First-principles data

* InI (space group Cmcm), (010) surface, 6.2 Å film: MACE-MPA-0 (machine-learned potential) surface energy 0.04 J/m²
* wurtzite ZnSe (space group P6$_3$mc), (10$\bar{1}$0) face, 13.8-Å-thick slab: PBE+D3(BJ) (remark: doubtful: it includes the strain energy of another functional's geometry) surface energy 0.51 J/m²; vs experimental value: ZnSe (F-43m): surface energy = 0.6 J/m² ((110) face, fracture energy, fracture experiments)
* CdZrCSe (space group P3m1), (11$\bar{2}$0) face, 8.0-Å-thick slab: LDA (remark: doubtful: it includes the strain energy of another functional's geometry) surface energy 0.02 J/m²
* AlH$_3$ (space group Pnnm), (0 1 0) face, 3.7-Å-thick slab: PBEsol+D3(BJ) surface energy 0.64 J/m²
* corundum-type In$_2$O$_3$ (space group R$\bar{3}$c), (0001) face, 7.2-Å-thick slab: MACE-MPA-0 (machine-learned potential) surface energy 1.07 J/m²
* tetragonal HfO$_2$, (1 0 0) face, 3.6-Å-thick slab: LAK (remark: doubtful: it includes the strain energy of another functional's geometry) surface energy 1.15 J/m²
* In$_2$AlP$_3$ (space group Cc), (0 1 0) face, 18.2-Å-thick slab: PET-OMAD-S (machine-learned potential) surface energy 0.83 J/m²
* InAlPSb (space group R3m), (11$\bar{2}$0) face, 6.3-Å-thick slab: PBE (remark: doubtful: it includes the strain energy of another functional's geometry) surface energy 0.37 J/m²
* B1 RbBr, (1 1 0) face, 12.1-Å-thick slab: MACE-MPA-0 (machine-learned potential) surface energy 0.25 J/m²
* NbO$_2$ (space group C2/m), (1 0 0) face, 6.2-Å-thick slab: PBE surface energy 1.17 J/m²
* In$_4$AlN$_5$ (space group C2/m), (1 1 0) face, 12.1-Å-thick slab: PET-OMat-S (machine-learned potential) surface energy 1.50 J/m²
* Bi$_3$SbS$_2$Te$_4$ (space group Cm), (0 1 0) face, 8.4-Å-thick slab: PBE+D4 (remark: doubtful: it includes the strain energy of another functional's geometry) surface energy 0.59 J/m²